Simulation summary

crystal, case, method, remark, Co 2p3/2 CLS relative to the substrate component [eV]
bare Co(0001) slab, "surface Co atom (bonded to 9 Co, and to 2 C and Ru of the adsorbate; 0.1 Å above the adsorbate-free surface's top heavy atom) beside intact adsorbed (benzene)(1,3-cyclohexadiene)ruthenium, adsorption density 1.19 nm⁻²", PBEsol ΔSCF on r2SCAN+rVV10 geometries, "its lab check passed, but had no case like this; partly dissociated, with a bond stretched by over 18%; about the mean of a spin-split line", 0.07